## Bi2Cu4Sc3O6 (P-3m1, No. 164)
DFT (r2SCAN) results
V/N: 15.4 A^3/atom

## KGa2RuO6 (Cmcm, No. 63)
hybrid DFT (HSE06) results
calculated Eg (direct): 2.51 eV

## Co8Ru8InAl15 (P4/nmm, No. 129)
DFT (r2SCAN) results
V/N: 12.6 A^3/atom

## NiRhAl2 (Fm-3m, No. 225), (211) surface, no spin
DFT (PBEsol) results
E_vac − EF: 4.48 eV

## NbXeF7 (P2_1/c, No. 14)
r²SCAN+rVV10 results
formation energy ΔEcp relative to the most competing phases: 16 meV per atom

## Mg32TeSe25S6 (R3m, No. 160)
DFT (r2SCAN) results
heat of formation: -1.48 eV/atom

## Ni16Si7PoO32 (P-43m, No. 215)
r²SCAN+U results
total magnetic moment per atom: 0.00 μB per atom

## KHg2AlTe4 (I-42m, No. 121)
r²SCAN+rVV10 results
total magnetic moment per atom: 0.00 μB per atom

## Ba3NiO4 (R-3, No. 148)
r²SCAN+U results
total magnetic moment per atom: 0.00 μB per atom

## Sr10AgO2(PO4)6 (P-3, No. 147)
DFT (r2SCAN) results
density: 4.31 g/cm^3
formation energy ΔEcp relative to the most competing phases: 18 meV per atom
atomization energy per atom: 5.68 eV/atom

## LuZr3N4 (Pm-3m, No. 221)
DFT (LDA) results
V/N: 11.8 A^3/atom

## SrNiO3 (Pnma), (011) surface, no spin
DFT (r2SCAN) results
γ_surf: 0.73 J m⁻²